Calculated properties

Q: What does GGA-PBEsol give for Nb₂TaN₃ [P2₁/m]?
A: The D(E) averaged from about 0.4 eV below to about 0.4 eV above E_F is 0.206 states/eV per atom.

Task: estimate the LDA result for PbCd₂GeP₄ [I4̄].
Answer: formation energy from the elements 0.04 eV per atom

Task: estimate the TPSS result for CrAsTe(100) [Pca2₁] (12.6 Å film).
Answer: magnetic moment 1.00 Bohr magnetons per atom

Task: estimate the HSE result for a Ti_{Zr} (q = 0) center in Ti₃ZrN [Pm3̄m] (35-atom cell, from the pure elements) (remark: doubtful: it includes the strain energy of another functional's geometry).
Answer: formation energy -0.28 eV

Q: What does rev-vdW-DF2 give for a v_{Ge} (q = 0) center (next to 2 Ge, 3 Si and 5 W) in MoW₄Ge₅Si₅ [Cm] (30-atom cell)?
A: The D(E) averaged from about 0.4 eV below to about 0.4 eV above E_F is 0.338 states/eV per atom.

Q: What does HSE give for a v_{Th} (q = 0) center in Ta₂ThO₇ [P1̄] (40-atom cell)?
A: The calculated largest gap near E_F is 2.110 eV, the calculated E_LUMO − E_HOMO is 1.572 eV, the total magnetic moment per cell is 2 μ_B and the largest single-site spin moment (m_max) is 0.697 μ_B.

Task: estimate the GGA-PBEsol result for a v_{Rh} (q = 0) center in Al₃RhSc₂YSi₂ [Amm2] (36-atom cell, from the pure elements).
Answer: formation energy 3.51 eV

Task: estimate the HSE result for Ru₄OsCrV₆ [Immm].
Answer: D(E) averaged from about 0.4 eV below to about 0.4 eV above E_F 0.807 states/eV per atom and mixing energy relative to V₆CrRu₅ and V₆CrOs₅ in the Immm structure -3.394 meV per atom